r2SCAN+rVV10 predicts that trigonal NbNi2Se6 in P-3m1 has an average volume per atom of 19.7 Å3/atom.